Simulation summary

CsInBiH [P3m1] (+1% biaxial strain in the (0001) plane) was studied in sX-LDA (remark: doubtful: the gap is so narrow that the bands may be crossed or inverted), where its calculated minimum direct band gap equals 0.081 eV.

Within PBEsol+D3(BJ), Bi3SbS2Te4 [R3m] is found to have a calculated minimum direct band gap of 0.625 eV.

Li8SnGeO8 [Amm2] was studied in GW (G0W0 from r2SCAN), where its calculated minimum direct band gap equals 5.993 eV and its 50th-percentile optical transition energy equals 12.70 eV.

Within HSE, Mg4SnSe5 [R-3m] is found to have a calculated minimum direct band gap of 1.996 eV and a directional harmonic mean hole mass ⟨1/mh*⟩⁻¹ of 0.622 m0.